Computed values

compound  space group  system  method  remark  result
Ba2In2O5  Ima2  conduction electrons  r2SCAN + spin-orbit coupling  -  Seebeck coefficient at 300 K (doping 1e+18 per cm³) -331 μV/K; Seebeck coefficient at 300 K (doping 1e+19 per cm³) -150 μV/K; Seebeck coefficient at 300 K (doping 1e+20 per cm³) -41 μV/K
AgIn5Te8  P-42m  at 600 K  r2SCAN+rVV10  -  cubic forces at classical thermal displacements percent of harmonic 30; four phonon percent of heat carrying phonons scattering 27; tunnelling percent of conductivity 14
ordered Mg0.5Cd0.5S  P-4m2  -  DFT-r2SCAN  -  largest Pockels coefficient 2.01 pm/V; largest n3r 19.3 pm/V; largest n3r over the permittivity along the field 2.57 pm/V
Ba2Mg17  R-3m  -  DFT-r2SCAN  -  resistivity rise at 300 K 0.37 % per K; resistivity at 77 K 4.9 μΩ cm; resistivity of 8nm wire along best of three axes at 300 K 50 μΩ cm; current weighted mean free path at 300 K 7.1 nm; Drude lifetime at 300 K 13 fs; electronic thermal conductivity by Wiedemann Franz at 300 K 22 W/(m K)
calcite CaCO3  -  C 1s core level, reference: graphite, in space group 194  DFT-r2SCAN  -  binding energy from the valence band top 287.81 eV; binding energy shift 3.41 eV; initial state part of the shift 1.34 eV; screening part of the shift 2.06 eV
PrBi2O4I  P4/mmm  conduction electrons  DFT-HSE06  -  Seebeck coefficient at 900 K (doping 1e+18 per cm³) -469 μV/K; Seebeck coefficient at 900 K (doping 1e+19 per cm³) -275 μV/K; Seebeck coefficient at 900 K (doping 1e+20 per cm³) -110 μV/K
TiNiIr  P6_3/mmc  -  PBEsol + spin-orbit coupling  -  resistivity at 300 K 25 μΩ cm
Ag2MgSiSe3S  Cm  electrons  HSE06 + spin-orbit coupling  -  Seebeck coefficient at 600 K (doping 1e+18 per cm³) -376 μV/K; Seebeck coefficient at 600 K (doping 1e+19 per cm³) -190 μV/K; Seebeck coefficient at 600 K (doping 1e+20 per cm³) -60 μV/K
ZnIn4P4S  R3m  electrons  r2SCAN + spin-orbit coupling  -  Seebeck coefficient at 300 K (doping 1e+18 per cm³) -214 μV/K; Seebeck coefficient at 300 K (doping 1e+19 per cm³) -73 μV/K; Seebeck coefficient at 300 K (doping 1e+20 per cm³) -22 μV/K
Bi3TaO7  C222_1  -  DFT-r2SCAN  has imaginary modes  most imaginary phonon frequency -157 cm-1; highest phonon frequency 861 cm-1; highest longitudinal phonon frequency at gamma 861 cm-1
Ag2HgSnTe2Se2  Fmm2  hole-type charge carriers  r2SCAN + spin-orbit coupling  The undoped crystal's own electrons and holes change the coefficient by 10 μV/K or more up to 10¹⁹ per cm³ at 300 K, up to 10²⁰ at 600 K and up to 10²⁰ at 900 K, and the second set's often at heavier doping and lower temperature too. Those values, of which some even have their sign reversed, hang on the overlap, and on giving electrons and holes the same relaxation time. r2SCAN can close a real gap. HSE06 gives these bands a gap of 0.12 eV  Seebeck coefficient at 900 K (doping 1e+18 per cm³) -36 μV/K; Seebeck coefficient at 900 K (doping 1e+19 per cm³) -21 μV/K; Seebeck coefficient at 900 K (doping 1e+20 per cm³) 114 μV/K; Seebeck coefficient at 900 K (doping 1e+21 per cm³) 120 μV/K
spinel MnIn2O4  -  -  r2SCAN+U  -  energy above hull 0.0 meV/atom; density 6.25 g/cm³
AgPt2Se3  P-3m1  -  DFT-r2SCAN  -  mean phonon frequency (Ag) 83 cm-1; mean phonon frequency (Pt) 129 cm-1; mean phonon frequency (Se) 174 cm-1
orthorhombic Sb2Se3  Pnma  electrons  HSE06 + spin-orbit coupling  -  Seebeck coefficient at 300 K (doping 1e+18 per cm³) -500 μV/K; Seebeck coefficient at 300 K (doping 1e+19 per cm³) -304 μV/K; Seebeck coefficient at 300 K (doping 1e+20 per cm³) -125 μV/K; Seebeck coefficient at 300 K (doping 1e+21 per cm³) -22 μV/K
Ag2(NH3)4SO4  P-42_1c  -  r2SCAN+rVV10  -  mean on site force constant (Ag) 141 N/m; mean on site force constant (O) 341 N/m; mean on site force constant (N) 815 N/m; mean on site force constant (H) 263 N/m; mean on site force constant (S) 1201 N/m
Mg3MoN4  C2/m  hole-type charge carriers  r2SCAN + spin-orbit coupling  -  highest power factor over relaxation time (300 K) 4.6 ×10¹⁰ W/(m K² s); highest power factor over relaxation time (600 K) 12 ×10¹⁰ W/(m K² s); highest power factor over relaxation time (900 K) 21 ×10¹⁰ W/(m K² s)